gaseous Mo(PhEt)(CO)3⁺, doublet, cation of: tricarbonyl(ethylbenzene)molybdenum by ωB97X-D3(BJ) -> zero-point energy 5.055 eV
amorphous In-Ga-Zn oxide (In:Ga:Zn = 10:1:1), O atom (neighbours Zn at 1.98 Å (which has 4 O), In at 2.17 Å (5 O), In at 2.19 Å (5 O), In at 2.47 Å (6 O); 2.48 Å from the defect) at interstitial H (charge 0; as H on metal; nearest metals Zn at 1.7 Å, In at 2.2 Å, In at 2.8 Å, In at 3.0 Å and Ga at 3.2 Å) by LAK on r²SCAN geometries (remark: a learned potential made the glass; the structure isn't a minimum in HSE06; this form is never the stable one in HSE06) -> net s spin on the atom (in its PAW sphere) 0.004 electrons, net p spin on the atom (in its PAW sphere) 0.104 electrons